When the band of the symmetric Mo-F stretch of F bonded to Mo (one mode per cell) at the reacting site after the step MoF6 → MoF5* + F* on bare Ir(111) (1.0 nm² cell) is calculated with r2SCAN+rVV10 (remark: not checked against measurements; the product may have lower forms), the surface-normal component of the infrared intensity per cell is 87 km/mol.

We ran ωB97X-D3(BJ) on the product complex of the gas-phase abstraction Ni(tmeda)Cl2 + F → Ni(CH3N(CH3)CH2CHN(CH3)CH3)Cl2 + HF (doublet; tmeda: tetramethylethylenediamine) (remark: spin-contaminated) and found that its C-H bond length (bond that breaks during the reaction) is 3.14 angstrom, its bond order (Mayer) of the C–H bond broken on going from reactants to products is 0.00, its separation of the fluorine and hydrogen atoms between which the reaction forms a bond is 0.96 angstrom and its bond order (Mayer) of the F–H bond formed on going from reactants to products is 0.84.

When a C atom (in C6H18N3Ti; bonded to 3 H and N; one of 6 alike) of the adsorbed product of the step Ti(NMe2)4 → Ti(NMe2)3* + NMe2* on half-monolayer (2×1) phase of O in triply coordinated sites on W(110) (coverage 0.88 per nm²) is calculated with r2SCAN+rVV10 (remark: the product may have lower forms), the r(C-H) is 1.09 angstrom, the r(C-N) is 1.47 angstrom and the height along the surface normal, measured from the adsorbate-free slab's topmost heavy atom is 2.0 angstrom.

When an In atom (bonded to 5 O; 2.73 Å from the defect) at an O vacancy holding two H (charge +2; as one H on metal and a hydroxyl; the missing O was bonded to 3 In; nearest metals In at 2.2 Å, In at 2.3 Å, In at 2.4 Å, In at 3.2 Å and In at 3.2 Å) in non-crystalline In2O3 is calculated with r2SCAN (remark: not checked against measurements; a learned potential made the glass; without the cell's charged background, about 0.2 eV higher per unit of positive charge; with the core hole its sign may differ), the In 1s BE shift (initial state only) vs. mean In BE of the defect-free film is -0.10 eV and the initial-state contribution to the In 1s binding energy shift, referenced to the same atom with no defect present is 0.34 eV.